| compound | symmetry | case | method | remark | result |
|---|---|---|---|---|---|
| Ni4O5Zn | C2/m, no. 12 | - | DFT-PBEsol | not the ground state | volume per atom 9 Å³ per atom |
| CdMgS2 | P3m1, no. 156 | neutral missing Mg atom (VMg) (site 1 of 3), 48-atom simulation cell | DD-r2SCANH | - | calculated width of the largest electronic gap close to EF 1.790 eV; calculated electronic gap between occupied and empty levels 1.471 eV; net magnetic moment of the simulation cell (spin only) 2 μ_B; max. atomic spin moment ms 0.410 μ_B |
| NiPd5 | P4/mmm, no. 123 | - | WC | - | net magnetization 0.3 μ_B/atom |
| C4FeY2 | Ibam, no. 72 | neutral missing C atom (VC) (7-fold site), 28-atom simulation cell | PBEsol+DMFT | - | largest screened d-shell local moment in the paramagnetic phase 0.241 μ_B; largest equal-time local magnetic moment of any d shell 1.746 μ_B |
| As4Ca3Cu2Ni2 | P-3m1, no. 164 | La substituting for Ca (LaCa) (next to 6 As and 6 Cu), 1 out of 9 | r2SCAN+rVV10 | doubtful: it includes the strain energy of another functional's geometry | energy of substitution -0.5 eV |
| Cd4HgZnTe6 | Cm | neutral Cd vacancy (site 4 of 4), 36-atom cell | DFT-r2SCAN | - | mean outward relaxation of the nearest neighbours around the defect -0.221 Å; maximum change in position of a host atom 0.306 Å |
| Al3NiRh2 | P4/mmm, no. 123 | neutral missing Al atom (VAl) (14-fold site), 24-atom simulation cell | DFT-r2SCAN | - | density of states within about 0.4 eV of the Fermi energy 0.307 states/eV per atom |
| Rh2B | Pnma | (010) surface, 7.5 Å film | HISS+SOC | - | vacuum work function 4.7 eV |
| AgGaP2Se6 | C2, no. 5 | - | MACE-MPA-0+D3(BJ) (machine-learned potential) | - | ΔHf -0.2 eV/atom |
| Nb13Ti3 | Amm2, no. 38 | Ta substituting for Nb (TaNb) (site 3 of 7), 1 out of 26 | r2SCAN+SOC | doubtful: it includes the strain energy of another functional's geometry | energy of substitution 0.0 eV |
| AsCs2PSr2 | P4mm, no. 99 | Si substituting for As (SiAs), dopant: Si, 12.5% | LC-ωPBE | doubtful: differences from other cells or methods may come from unequal k-meshes, smearings or other settings | max. atomic spin moment ms 0.488 μ_B |
| SrAu3Ag2 | P6/mmm | neutral Ag-on-Au antisite, 36-atom cell | r2SCAN+SOC | - | density of states within about 0.4 eV of the Fermi energy 0.372 states/eV per atom |